Calculated properties

- SnAg₅ (No. 12), (010) surface, 8.8 Å thick film: r²SCAN+SOC theoretical E_gap 0.00 eV
- Nb2Mo3 (R-3m): r²SCAN theoretical E_gap 0.00 eV